Simulation summary

- tetragonal Sr2ZrRuO6 [No. 87], -4.5% (001) biaxial strain: DFT (r2SCAN) spin polarisation near the Fermi level -100 %, largest spin moment on one atom 1.444 μB, energy relative to the unstrained cell 58.30 meV/atom, mean in-plane stress, positive in tension -16.61 GPa